Calculated properties

crystal & case & theory & isotropic hyperfine parameter A_iso of ¹⁴N [MHz] & b(¹⁴N) in A∥ = a + 2b [MHz] & site spin magnetisation (Voronoi-cell integration) [electrons] \\
\hline
beta-silicon nitride & N vacancy adjacent to a C substitutional on Si (VN–CSi), charge 0, spin 1/2, on the N site with 3 Si at a mean 1.73 Å, about Cs symmetry, nucleus: N with 1 C at 1.45 Å and 2 Si at 1.76 Å, 1.45 Å from the atom with the most spin & PBEsol on HSE06 geometries & 20.4 & 4.25 & 0.095 \\